Cd2MgAs2 (space group P-3m1, #164) | GGA-PBEsol | softest optical mode frequency at q = 0 (negative if unstable): 65.56 cm^-1
gallium arsenide (space group P42/mnm, #136), (001) biaxial strain, ε = +3.6% | Tersoff (force field) | softest optical mode frequency at q = 0 (negative if unstable): 35.54 cm^-1
Ta6CN2 (space group P-31m, #162) | SevenNet-0 (machine-learned potential) | softest optical mode frequency at q = 0 (negative if unstable): 89.08 cm^-1
Sn2AsS (space group R-3m), -3.6% uniaxial strain along [11-20] | LDA | softest optical mode frequency at q = 0 (negative if unstable): 23.62 cm^-1
GaMg2Si (space group Amm2, #38), -0.75% uniaxial deformation along [100] | SevenNet-l3i5 (machine-learned potential) | softest optical mode frequency at q = 0 (negative if unstable): 92.66 cm^-1
Sr2SeI2 (space group P-3m1) | optB88-vdW | softest optical mode frequency at q = 0 (negative if unstable): 46.81 cm^-1
Ga2SbS4 (space group I4/m, #87), (001) biaxial strain, ε = +1.6% | MACE-MPA-0 (machine-learned potential) | softest optical mode frequency at q = 0 (negative if unstable): -52.41 cm^-1
GaSeH (space group P1, #1) | r2SCAN+D3(BJ) | softest optical mode frequency at q = 0 (negative if unstable): 43.76 cm^-1